Simulation summary

Within HSE06 on r2SCAN geometries, an O atom (bonded to 1 In, 1 Ga and 1 Zn; 3.51 Å from the defect) at an O vacancy (charge 0; the missing O was bonded to 3 In and 1 Zn; nearest metals In at 1.5 Å, In at 2.0 Å, In at 2.4 Å, Zn at 2.5 Å and Zn at 3.1 Å) in amorphous InGaZnO4 (remark: such values missed their lab check; a learned potential made the glass) is found to have a quadrupole coupling C_Q of ¹⁷O of -3.88 MHz.